crystal, case, theory, remark, result
atomic Si adsorbed on Ru(0001) precovered with 11.8 F per nm², 1.02 nm² cell, RPBE//rev-vdW-DF2, the same calculation in rev-vdW-DF2 missed its lab check on clean surfaces, "formation energy (reference species: SiH4(g), H2(g)) 0.23 eV; change in adsorption energy relative to the clean surface (positive = weaker binding) 1.08 eV"
amorphous InGaZnO4, "O atom (of a hydroxyl; neighbours Ga at 1.96 Å (which has 5 O), Zn at 2.12 Å (4 O), In at 2.40 Å (5 O); H at 0.996 Å; 1.0 Å from the defect) at interstitial H (charge +1; as a hydroxyl; nearest metals Ga at 2.5 Å, Zn at 2.6 Å, Zn at 2.7 Å, In at 2.7 Å and Zn at 3.1 Å)", r2SCAN ΔSCF, "a learned potential made the glass; without the cell's charged background, about 0.2 eV higher per unit of positive charge", O 1s BE shift vs. mean O BE of the defect-free film 1.44 eV
c-diindium trioxide, "C_i center, in the lowest form on its migration path", r2SCAN, a rival form or path lies close; not checked against measurements, "defect relaxation volume in charge state +4 at E_F = E_VBM 22.2 Å³; relaxation volume (charge state +4, electron reservoir at the CBM) 43.8 Å³"
isolated Sb atom on free-standing monolayer 1H-MoS2 containing a tilt grain boundary of misorientation angle 21.8° made of 5- and 7-membered rings with S-S homoelemental bonds, -, HSE06+rVV10 on r2SCAN+rVV10 geometries, not checked against measurements, penetration barrier through the sheet from the landing site 1.00 eV